DFT results

* BaH5O3Br (space group P4/nmm), point defect S_Br, sublattice concentration 1/4: r²SCAN+D3(BJ) unit cell dimension a 4.548 Å, lattice parameter c 11.62 Å, mean dopant-site bond length (CN = 18) 3.580 Å, volumetric strain based on volume per atom -0.802 %
* HfCu8In3 (space group P1), neutral point defect V_In (next to 12 Cu, 3 Hf and 1 In), 36-atom cell, chemical potentials of the pure elements: HSE06 hybrid DFT (remark: doubtful: it includes the strain energy of another functional's geometry) formation energy E_f 1.43 eV